Simulation summary

formula & system & functional & remark & quadrupole coupling C_Q of ¹⁷O [MHz] & field-gradient asymmetry η \\
\hline
a-InGaZnO$_4$ model prepared by cooling at 3 K/ps & O atom (bonded to 1 In, 2 Ga and 1 Zn at 1.92 to 2.25 Å), quenched structure 8, no defects & DFT-r2SCAN & such values missed their lab check; a learned potential made the glass & -1.73 & 0.61 \\